First-principles data

crystal & symmetry & case & functional & remark & substitution energy [eV] \\
\hline
Sb10Se3 & R-3m & P substituting for Se (6-fold site), 1 in 12 & r²SCAN+D3(BJ) & - & 0.65 \\
corundum-type titanium sesquioxide & - & manganese atom occupying a titanium lattice site (Mn_Ti), 1 out of 16 & GGA-PBEsol & - & 2.90 \\
monoclinic Ag2HgSnSTe3 & Cm & germanium atom occupying a tin lattice site (Ge_Sn), 1 out of 4 & LDA & doubtful: it includes the strain energy of another functional's geometry & 0.32 \\
TlGaF6 & R-3 & Zn substituting for Ga, 1 in 4 & LDA & doubtful: it includes the strain energy of another functional's geometry & 4.08 \\